DFT results

formula & symmetry & functional & calculated E_gap [eV] \\
\hline
In2AuPd2 & #36 & r2SCAN & 0.00 \\